DFT results

compound & symmetry & method & imaginary part of the interband dielectric function at 0.5 eV & imaginary part of the interband dielectric function at 0.75 eV & imaginary part of the interband dielectric function at 1 eV & imaginary part of the interband dielectric function at 1.25 eV & imaginary part of the interband dielectric function at 1.5 eV & imaginary part of the interband dielectric function at 2 eV \\
\hline
NiPd$_3$Sb$_2$ & Cmc2$_1$, #36 & DFT (r2SCAN) & 57 & 48 & 47 & 42 & 31 & 20 \\